Calculated properties

Task: estimate the HSE06 ΔSCF on r²SCAN geometries result for the carbon–silicon complex (C<sub>O</sub>–Si<sub>Ga</sub>) in beta-Ga<sub>2</sub>O<sub>3</sub> (charge -1, on the O site with 4 Ga at 1.87 to 2.07 Å and the Ga site with 4 O at 1.84 to 1.87 Å, atom: Ga with 1 C at 1.95 Å and 5 O at 1.97 to 2.24 Å, 2.0 Å from the defect) (remark: such values missed their lab check, which had only other elements).
Answer: core-level Ga 2p binding-energy shift (relative to the same site in the perfect crystal) -1.22 eV and core-level Ga 2p binding-energy shift (relative to the mean over Ga's sites in the perfect crystal) -1.27 eV